- Gd2Ni3Si (10-10) in P6_3/mmc, no. 194: r2SCAN work function 2.85 eV
- FeMo5Ta6 (123) in Immm, no. 71: r2SCAN work function 4.63 eV
- Pd2Y3 (10-11) in R-3, no. 148: r2SCAN adsorption energy of whole CH4 in r2SCAN -0.20 eV
- AgInS4Zn2 in I-4, no. 82: HSE06 computed least direct gap 2.10 eV, computed band gap with spin-orbit coupling 2.09 eV; vs lab value: Ag0.5In0.5ZnS2 (alloy): optical gap = 1.95 eV (solid solution of ZnS and AgInS2)
- NbPd6Zr in P4/mmm, no. 123: r2SCAN volume 15.7 Å³/atom
- O4SnTi in P-42_1m, no. 113: r2SCAN+rVV10 density 5.70 g/cm³, energy above competing phases 41 meV/atom, cohesive energy 5.89 eV/atom
- Ba2O16Zr7 in R-3, no. 148: HSE06 energy of formation -3.50 eV/atom
- Na2Nb4O11 in Cc, no. 9: an optimally tuned hybrid (PBE-based, with a spin-orbit correction) computed excess of the least direct gap over the band gap, by the optimally tuned hybrid 0.18 eV
- Cu3S3Sb in P2_12_12_1, no. 19: HSE06 computed band gap 1.87 eV; vs lab value: Cu3S3Sb (phase not stated): band gap = 1.83 eV (approximate value)
- BBaPd4 (015) in Pnma, no. 62: r2SCAN work function 3.32 eV
- F6K4Mn in R-3c, no. 167: r2SCAN+U (remark: the magnetic order is undecided) largest atomic moment 4.26 μB, magnetisation 0.31 T, lead of parallel spins over the best other order 0.0 meV per magnetic atom
- HfIr (11-1) in P2_1/m, no. 11: r2SCAN surface energy 1.88 J/m2